When a C dopant on a N site adjacent to a Ga dopant on an Al site in wurtzite AlN (P63mc, hexagonal) (charge +1, spin 1, about C1 symmetry, nucleus: Al with 3 N at 1.85 to 1.89 Å and 1 C at 1.98 Å, 1.98 Å from the atom with the most spin) is calculated with r2SCAN on HSE06 geometries (remark: the isotropic part lacks core polarization), the ²⁷Al Fermi contact coupling A_iso is -21.1 MHz and the ²⁷Al anisotropic hyperfine constant b (A∥ = a + 2b) is 1.88 MHz.